First-principles data

O/CoSi2(111) (Si-Co-Si trilayer termination) at 16.4 O nm⁻², from the clean surface, cell area 1.10 nm² by RPBE//r2SCAN+rVV10 (remark: a rebuilt layer, which a real surface needn't reach; the slab may be too thin) → WF 5.14 eV, modification-induced work function change, ΔΦ 0.09 eV
initially bare W(110), after adsorbing 7.1 I per nm², 0.85 nm² cell by RPBE//r2SCAN+rVV10 (remark: r2SCAN+rVV10 missed its lab check on level shifts) → WF 3.69 eV, modification-induced work function change, ΔΦ -0.96 eV
Al2Sc in Fd-3m, free-standing 1.69 nm thick (110) film, 13 atomic layers, both faces Al-terminated by r²SCAN (remark: this method missed its lab check on elements' work functions) → Φ 4.41 eV
HfAl3 in I4/mmm, free-standing [100] nanowire (d = 1.15 nm), D0_22, 24-atom repeat unit (Al18Hf6) by r²SCAN (remark: this method missed its lab check on elements' work functions; partly reconstructed from the ideal cut) → Φ 3.90 eV
Al3Ni2 in P-3m1, free-standing [0001] nanowire (d = 0.84 nm), 20 atoms per unit cell, composition Al12Ni8 by PBEsol on rescaled r2SCAN geometries (remark: this method missed its lab check on elements' work functions) → Φ 4.51 eV
W2N in I41/amd, freestanding (100) thin film (t = 0.64 nm), 3-layer slab by RPBE on rescaled r2SCAN geometries (remark: this method missed its lab check on elements' work functions) → Φ 3.91 eV
Cu in Fm-3m, freestanding (111) thin film (t = 1.24 nm), 6 atomic layers thick, top surface covered by an ordered chlorine overlayer at 9 atoms nm⁻² by RPBE on rescaled r2SCAN geometries (remark: this method missed its lab check on elements' work functions) → average work function of the top and bottom surfaces 4.98 eV
Ta2N in P-3m1, freestanding (10-10) thin film (t = 1.24 nm), 14 atomic planes thick, tantalum outermost on each side, initially 0.89 Å from the tantalum plane beneath by PBEsol on rescaled r2SCAN geometries (remark: this method missed its lab check on elements' work functions) → Φ 4.30 eV
Al3Ru2 in I4/mmm, free-standing [100] nanowire (d = 0.75 nm), 10 atoms per unit cell, composition Al6Ru4 by RPBE on rescaled r2SCAN geometries (remark: this method missed its lab check on elements' work functions) → Φ 4.10 eV
Al3Cu2 in P-3m1, free-standing [0001] nanowire (d = 0.61 nm), 10 atoms per unit cell, composition Al6Cu4 by r²SCAN (remark: this method missed its lab check on elements' work functions; partly reconstructed from the ideal cut; counted from a Fermi level inside its gap) → Φ 4.28 eV
WSi2 in I4/mmm, free-standing 2.95 nm thick (110) film, 13 atomic layers by r²SCAN (remark: this method missed its lab check on elements' work functions) → Φ 4.20 eV
rhodium (100) surface with adsorbed SiCl, A = 1.16 nm² by rev-vdW-DF2 → Φ(θ = 8.6 nm⁻²) 5.57 eV, layer-averaged Bader charge of the adsorbates at a surface density of 8.6 nm⁻² 0.73 e, Φ(θ = 10.3 nm⁻²) 5.28 eV, layer-averaged Bader charge of the adsorbates at a surface density of 10.3 nm⁻² 0.79 e
Ag(100) surface carrying 18.1 adsorbed oxygen atoms per nm², with no termination before adsorption, cell area 1.33 nm² by r2SCAN+rVV10 (remark: a rebuilt layer, which a real surface needn't reach; the slab may be too thin; this method missed its lab check on level shifts) → WF 5.62 eV, modification-induced work function change, ΔΦ 1.35 eV